First-principles data

Calculations on a Pt2NiIn4(10-11) slab (R-3m) (3.6 Å slab) with DFT-LDA yield a density of states within about 0.2 eV of the Fermi level of 0.438 states/eV per atom.
With r2SCAN meta-GGA, we obtain for a LaRuGe(1 0 0) slab (P4/nmm) (8.6 Å slab) a density of states within about 0.2 eV of the Fermi level of 0.559 states/eV per atom.
With r2SCAN+rVV10, we obtain for the (101) surface of Zr4NiBi2 (I4/mcm) (4.6 Å film) a density of states within about 0.2 eV of the Fermi level of 0.838 states/eV per atom.
Calculations on Ti2RuNi2Al5 (P4/mmm) with r2SCAN+rVV10 yield a density of states within about 0.2 eV of the Fermi level of 0.547 states/eV per atom.
With DFT (PBEsol), we obtain for the (10-10) surface of Mg4Au3In (R-3m) (6.8 Å film) (remark: doubtful: the cells may differ in a second way, such as a distortion that only some of them made, so their differences needn't come from the stated change) a density of states within about 0.2 eV of the Fermi level of 0.380 states/eV per atom.
Calculations on La2NiAgZn (P21/m) with HISS+SOC yield a density of states within about 0.2 eV of the Fermi level of 0.639 states/eV per atom.
With HSE06 hybrid DFT, we obtain for an YZn2Ga(10-10) slab (P6_3/mmc) (11.1 Å slab) a density of states within about 0.2 eV of the Fermi level of 0.270 states/eV per atom.
Calculations on HfZrZn4 (Immm) with OFR2 yield a density of states within about 0.2 eV of the Fermi level of 0.649 states/eV per atom.
With r2SCAN+rVV10, we obtain for MoNiB2 (P2_1/m) a density of states within about 0.2 eV of the Fermi level of 0.244 states/eV per atom.
Calculations on the (100) surface of ScSbTe (Pnma) (15.0 Å film) with BEEF-vdW yield a density of states within about 0.2 eV of the Fermi level of 0.345 states/eV per atom.
With r2SCAN meta-GGA, we obtain for CaRhSi (P4/nmm) a density of states within about 0.2 eV of the Fermi level of 0.451 states/eV per atom.
With HSE06 hybrid DFT, we obtain for a WNi2(10-10) slab (P6/mmm) (10.5 Å slab) a density of states within about 0.2 eV of the Fermi level of 0.695 states/eV per atom.